First-principles data

wurtzite GaN (P63mc), Fe on Ga's site next to Si on Ga's site, charge +1, spin 5/2, about C1 symmetry, nucleus: Ga with 4 N at 1.94 to 1.96 Å, 3.18 Å from the atom with the most spin by HSE06 => CQ(⁶⁹Ga) 5.46 MHz, η 0.57, Voronoi atomic spin population ρ 0.009 electrons, s contribution to the site's PAW-sphere spin magnetisation 0.002 electrons, PAW-sphere p spin population of the atom 0.005 electrons, atomic d spin population ρd (PAW sphere) 0.004 electrons
beta-Ga2O3 (C2/m, monoclinic), tin-iron pair (Sn_Ga–Fe_Ga), charge +1, spin 5/2, on the Ga site with 6 O at a mean 2.00 Å and the Ga site with 6 O at a mean 2.00 Å, about C1 symmetry, nucleus: Ga with 4 O at 1.83 to 1.86 Å, 3.26 Å from the atom with the most spin by PBEsol on HSE06 geometries => CQ(⁶⁹Ga) 14.0 MHz, Voronoi atomic spin population ρ 0.009 electrons